Simulation summary

formula  space group  system  theory  remark  result
Ge (germanium)  Fd-3m, #227  ordered alloy with O substituting for 1 of 16 Ge atoms, [111] tensile test of neutral orthorhombic Imm2 Ge15O, all but the axial stress relaxed  DFT (PBEsol)  the cell distorts with no load, and only one orientation of that was followed  true tensile stress σ at ε = 1% 1.05 GPa; true tensile stress σ at ε = 2.5% 2.57 GPa; true tensile stress σ at ε = 5% 4.73 GPa; true tensile stress σ at ε = 7.5% 6.56 GPa; true tensile stress σ at ε = 10% 8.17 GPa; true tensile stress σ at ε = 12.5% 9.30 GPa
Ru  P63/mmc  ordered alloy with Mn on 1 of 16 Ru sites, neutral Ru15Mn cell of symmetry P-6m2, in tension along [0001], other stresses relaxed  RPBE  -  true tensile stress σ at ε = 1% 4.79 GPa; true tensile stress σ at ε = 2.5% 11.5 GPa; true tensile stress σ at ε = 5% 21.3 GPa; true tensile stress σ at ε = 7.5% 29.2 GPa; true tensile stress σ at ε = 8.8% 31.7 GPa; true tensile stress σ at ε = 10% 32.5 GPa